methyl-functionalized amorphous SiO$_{2}$ (model of SiOCH) with 2.8 Si-CH$_{3}$/nm² and 1.4 OH/nm², reaction O-H* + HBpin → O-B(pin)* + H2 (HBpin = pinacolborane), 1.45 nm² periodic slab, gas held at 10 Pa by transition-state theory on HSE06-D3(BJ)//r2SCAN+rVV10 (remark: r2SCAN+rVV10 missed its lab check on sticking probabilities; one patch of a glass that a learned potential made; the slab may have a lower form) → Arrhenius activation energy of the reaction from the adsorbed state (250 °C) 1.61 eV, log10 of the rate constant of the reaction from the adsorbed state in s⁻¹ (250 °C) -3.0, log10 of the reverse rate constant in s⁻¹ (250 °C) -11.9, log10 of the reaction probability per collision (250 °C) -13.6